DFT results

Task: estimate the HSE06@PBE result for an ultrathin sheet of BiSbTe3.
Answer: conduction band minimum below the vacuum level 4.02 eV

Q: What does LDA give for an ultrathin sheet of BiSbSe2Te?
A: The conduction band minimum below the vacuum level is 4.92 eV.

Q: What does PBE give for a sheet of InS?
A: The conduction band minimum below the vacuum level is 4.65 eV.

Task: estimate the BLYP result for an ultrathin sheet of Sb2SeTe2.
Answer: conduction band minimum below the vacuum level 3.95 eV

Q: What does HSE06@PBE give for a sheet of Ga2SeS (+2% biaxial strain in its plane)?
A: The conduction band minimum below the vacuum level is 3.97 eV.

Q: What does HSE06@PBE give for a sheet of WMoTe4?
A: The conduction band minimum below the vacuum level is 3.27 eV.

Q: What does HSE06@PBE give for an ultrathin sheet of GaS (uniaxial strain of +1.6% parallel to the shortest primitive vector, no Poisson relaxation)?
A: The conduction band minimum below the vacuum level is 3.37 eV.

Task: estimate the PBEsol result for an ultrathin sheet of HfSn3Se8 (ε_biax = +1% in plane).
Answer: conduction band minimum below the vacuum level 5.90 eV

Q: What does PBEsol give for an ultrathin sheet of PbTe?
A: The conduction band minimum below the vacuum level is 3.37 eV.

Task: estimate the PBE result for a sheet of ScTeCl (+3.6% uniaxial strain in its plane, at right angles to a shortest lattice vector, other dimensions held).
Answer: conduction band minimum below the vacuum level 4.79 eV

Q: What does r²SCAN give for an ultrathin sheet of MoSeTe (remark: doubtful)?
A: The conduction band minimum below the vacuum level is 3.41 eV.

Task: estimate the LDA result for an ultrathin sheet of ordered GeS0.5Se0.5.
Answer: conduction band minimum below the vacuum level 3.51 eV

Task: estimate the HSE06@PBE result for an ultrathin sheet of SnO (ε_biax = -1.6% in plane).
Answer: conduction band minimum below the vacuum level 2.76 eV

Task: estimate the optB86b-vdW result for an ultrathin sheet of In3Se2S (ε_biax = +0.5% in plane) (remark: doubtful).
Answer: conduction band minimum below the vacuum level 4.77 eV

Q: What does rev-vdW-DF2 give for an ultrathin sheet of ordered W0.5Mo0.5S1.5Se0.5 (remark: doubtful)?
A: The conduction band minimum below the vacuum level is 4.40 eV.

Task: estimate the r²SCAN result for an ultrathin sheet of GeSb2Se4 (uniaxial ΔL/L_0 = +2% along the in-plane direction orthogonal to a shortest lattice vector) (remark: doubtful).
Answer: conduction band minimum below the vacuum level 4.82 eV